TiCoNiAl5 (I4mm) was studied in DFT (LDA), where its density of electronic states g(E) within roughly 0.4 eV on either side of the Fermi level equals 0.428 states/eV per atom.
Pt₄AuSn (P2₁/m, monoclinic) was studied in rMS-RPBEl, where its density of electronic states g(E) within roughly 0.4 eV on either side of the Fermi level equals 0.567 states/eV per atom.
Within DFT (r2SCAN), NiAs-type aluminium phosphide is found to have a density of electronic states g(E) within roughly 0.4 eV on either side of the Fermi level of 0.141 states/eV per atom.
Within HISS, V₅Co (Cmmm, orthorhombic) is found to have a density of electronic states g(E) within roughly 0.4 eV on either side of the Fermi level of 0.598 states/eV per atom.
Within N12, In_Mn× (next to 4 Co and 4 Mn) in Mn₂CoIn (F4̄3m, cubic) (supercell of 32 atoms) (remark: doubtful) is found to have a density of electronic states g(E) within roughly 0.4 eV on either side of the Fermi level of 0.845 states/eV per atom, a spin polarisation near the Fermi level of 36.35 %, a total magnetic moment per cell of 12.1 μ_B and a largest on-site spin moment of 2.854 μ_B.
Within DFT-PBEsol, Ge_Si (site 5 of 5) in TaW₄Si₁₀ (I4/mmm, tetragonal) (Ge doping level: 10%) is found to have a density of electronic states g(E) within roughly 0.4 eV on either side of the Fermi level of 0.183 states/eV per atom.
Within DFT-PBEsol, Sn substituting for As in CaPd2PAs (I4mm) (1 in 9) is found to have a density of electronic states g(E) within roughly 0.4 eV on either side of the Fermi level of 0.405 states/eV per atom.
Within optB86b-vdW, Pᵢ× in Y₂RuNi₃P₄ (P4̄m2, tetragonal) (supercell of 30 atoms) is found to have a density of electronic states g(E) within roughly 0.4 eV on either side of the Fermi level of 0.433 states/eV per atom.